First-principles data

Compound	Space group	Theory	Remark	net magnetization [Bohr magnetons per atom]
MnTi2I6	P-31m, trigonal	r2SCAN+U+rVV10	-	0.00
Mg6PtO8	Fm-3m, cubic	r2SCAN+rVV10	-	0.00
LiMnVO5	R32	r2SCAN+U	-	0.00
tetragonal LiYO2	I4_1/amd, tetragonal	GGA-PBE	-	0.00
ThSnTe	P4/nmm	r²SCAN	-	0.00
PaMn2P2	I4/mmm, tetragonal	r²SCAN	-	0.00
ScAlCrTiO6	P1, triclinic	r2SCAN+U	-	0.00
CoRuF6	R-3, rhombohedral	r2SCAN+U	-	0.00
Th8C	Fm-3m	r2SCAN+rVV10	-	0.00
Ba3Tb8C4Cl14	P-3, trigonal	r2SCAN+rVV10	4f moments left out	0.00
Mn4FeIr	P4mm, tetragonal	r²SCAN	-	0.51
BiTaSe3	Pma2	GGA-PBE	-	0.00
PaPt2In	P63/mmc	r²SCAN	-	0.00
YNiAs	P6_3/mmc, hexagonal	GGA-PBE	-	0.00
LaThI	P6_3mc, hexagonal	r2SCAN+rVV10	-	0.00
NpPd2Al3	P6/mmm	GGA-PBE	-	0.00
Ca2Mg17	R-3m	r²SCAN	-	0.00
Y2NiFeO6	P2_1/c, monoclinic	r²SCAN	-	0.00
MnBr2 (manganese(II) bromide)	P-3m1, trigonal	r2SCAN+U+rVV10	-	0.83
Cu3CoCrSe4	P-42m, tetragonal	r²SCAN	-	0.00
ZnCo2S4	C2/m, monoclinic	r²SCAN	-	0.00
Li5Ti3O8	P2/m, monoclinic	r2SCAN+U	-	0.00
Cs2TlSrBr5	C2, monoclinic	r²SCAN	-	0.00
Cu3O4	I4_1/amd, tetragonal	r²SCAN	-	0.43
BaCuScSe3	Cmcm, orthorhombic	HSE	-	0.00
MgIn2S4 (magnesium indium sulfide)	I-4, tetragonal	GGA-PBE	-	0.00
LiMn2SbO6	R3, rhombohedral	r²SCAN	-	0.00
TlAuF6	R-3m, rhombohedral	r²SCAN	-	0.00
InNbI6	R-3, rhombohedral	r2SCAN+rVV10	-	0.00
Y4Ir3	I-43d, cubic	r²SCAN	-	0.00
cubic perovskite KMnF3	Pm-3m	r2SCAN+rVV10	-	0.00
Pd3PtPb2Bi2	Cm	r²SCAN	-	0.00